At the PBEsol+DMFT level, rhombohedral niobium tungsten boride Nb2WB6 (space group R-3m) shows a largest long-lived d-shell local moment in the paramagnetic state of 0.088 Bohr magnetons, a largest instantaneous d-electron local moment of 1.677 Bohr magnetons and a quasiparticle mass enhancement factor m*/mb of 1.040.
According to PBEsol+DMFT, monoclinic vanadium cadmium bromide VCdBr4 (space group C2/m) has a calculated Eg of 2.36 eV.
At the DFT (LDA) level, orthorhombic SnHgCu2S2Se2 (space group Fmm2) (remark: doubtful: it includes the strain energy of another functional's geometry) shows a formation enthalpy of -0.31 eV atom⁻¹.
At the HSEsol level, orthorhombic intermetallic VZn3 (space group Cmcm) shows a total magnetic moment per atom of 0.36 Bohr magnetons per atom.
According to hybrid DFT (HSE06), Cd4Co (space group I4/m) (+2.25% biaxial strain in the (001) plane) has a density of electronic states g(E) within roughly 0.2 eV on either side of the Fermi level of 0.284 states/eV per atom, a strain energy per atom of 4.275 meV per atom and a mean in-plane stress σ∥ (positive = tensile) of 1.493 GPa.
According to DFT (r2SCAN), trigonal B4N2PAs (space group P3m1) (at 6 GPa) has a (V − V0)/V0 of -2.751 %.
At the PET-OMat-S (machine-learned potential) level, cubic intermetallic ZnCd2 (space group Fm-3m) shows a longitudinal wave velocity of the polycrystalline aggregate of 2.775 km s⁻¹, a S-wave velocity of the polycrystalline material of 1.042 km s⁻¹ and a Debye temperature from elastic constants of 124.3 K.
At the DFT (r2SCAN) level, BeHgS2 (space group R3m) shows a calculated Eg of 1.21 eV.
At the DFT-PBEsol level, In3BSb4 (space group I-42m) shows a softest optical mode frequency at q = 0 (negative if unstable) of 41.51 cm⁻¹.
At the DFT (LDA) level, H2Sb2ZrO6 (space group P-3m1) (remark: doubtful: it relaxed to a cell whose proportions differ from the given one's by over 8%) shows an electron effective mass of 0.61 m_0.
According to SevenNet-0 (machine-learned potential), trigonal Zn5CdS4Te2 (space group P3m1) (remark: without LO-TO splitting) has a highest Γ-point phonon frequency of 288 cm⁻¹.
At the hybrid DFT (HSE06) level, rhombohedral calcium copper arsenide CaCu4As2 (space group R-3m) (+6.75% shear strain between [0001] and [1-100]) shows a calculated Eg of 0.00 eV.
According to GLLB-SC, GeSi3 (space group P-4m2) (at 2 GPa) has a calculated Eg (direct) of 0.892 eV.
According to EV93, monoclinic Lu2Ge2O7 (space group C2/m) (on the lattice of Sc2Ge2O7) has a calculated Eg (direct) of 4.900 eV.
At the hybrid DFT (HSE06) level, cubic lithium calcium silicide Li2CaSi (space group F-43m) shows a calculated Eg of 0.59 eV.
At the vdW-DF-cx level, VFe4Pd (space group F-43m) (remark: doubtful) shows a total magnetic moment per atom of 1.10 Bohr magnetons per atom.
At the DFT (r2SCAN) level, rhombohedral Pd3TeSe (space group R3) shows a density ρ of 8.670 g/cm3, a nearest-neighbor distance averaged over all atoms of 2.571 Å, an average distance from Te to its 6 nearest neighbors of 2.673 Å and an average distance from Se to its 6 nearest neighbors of 2.570 Å.
At the DFT (r2SCAN) level, trigonal zirconium palladium oxide ZrPd2O6 (space group P-31m) (+0.5% uniaxial strain along [1-100]) shows a softest optical mode frequency at q = 0 (negative if unstable) of 195.3 cm⁻¹, a mean clamped-ion dielectric constant of 8.778 and a long-wavelength refractive index n∞ averaged over polarisation directions of 2.963.
At the DFT (r2SCAN) level, tetragonal GaAgGeSe4 (space group I-4) (on the lattice of AgGaSiSe4) shows a softest optical mode frequency at q = 0 (negative if unstable) of 48.75 cm⁻¹, a mean clamped-ion dielectric constant of 7.650 and a long-wavelength refractive index n∞ averaged over polarisation directions of 2.766.
At the PET-OMAD-S (machine-learned potential) level, cubic intermetallic BaSrAgBi (space group F-43m) (+3% biaxial strain in the (111) plane) shows a softest optical mode frequency at q = 0 (negative if unstable) of 38.29 cm⁻¹.
According to DFT-PBEsol, trigonal indium gallium aluminum nitride In3GaAl2N6 (space group P3m1) (-2.4% biaxial strain in the (0001) plane) has a calculated Eg (direct) of 0.306 eV.
At the DFT-PBEsol level, orthorhombic intermetallic RhAuCuZn (space group Pmmm) shows a softest optical mode frequency at q = 0 (negative if unstable) of 108.6 cm⁻¹, an EPC constant λ of 0.237 and a mean free path le of conduction electrons at 300 K of 13.50 nm.
At the DFT (r2SCAN) level, rhombohedral cadmium indium tin oxide CdIn2SnO6 (space group R-3) shows a formation enthalpy of -1.66 eV atom⁻¹.
According to DFT-PBEsol, tetragonal AlBN2 (space group P-4m2) (at 7.5 GPa) (remark: without LO-TO splitting) has a highest Γ-point phonon frequency of 1088 cm⁻¹.
At the hybrid DFT (HSE06) level, CdZn2S3 (space group Cc) (at 4 GPa) shows a V/N of 20.6 A^3/atom.
According to r²SCAN+rVV10, rhombohedral calcium niobium oxide Ca3Nb2O8 (space group R-3m) has a V/N of 14.2 A^3/atom.
According to DFT-PBEsol, AuIn2 (space group Fm-3m) has a softest optical mode frequency at q = 0 (negative if unstable) of 116.4 cm⁻¹.
At the r²SCAN+rVV10 level, orthorhombic intermetallic Ti3Mn (space group Immm) (at 6 GPa) shows a density of electronic states g(E) within roughly 0.2 eV on either side of the Fermi level of 0.726 states/eV per atom and a mean magnitude of the group velocity on the Fermi surface of 3.140 10⁵ m/s.
According to hybrid DFT (HSE06), rhombohedral Be5STe4 (space group R3m) has a calculated Eg (direct) of 2.717 eV.
At the BLYP level, tetragonal intermetallic Mg4PtCu (space group I422) shows a V/N of 19.3 A^3/atom.
At the r²SCAN+SOC level, cubic intermetallic SrCaCu2 (space group Fm-3m) shows a V/N of 24.3 A^3/atom.
At the DFT (r2SCAN) level, orthorhombic AgCuY2Sr2Se6 (space group Amm2) shows a softest optical mode frequency at q = 0 (negative if unstable) of 44.95 cm⁻¹.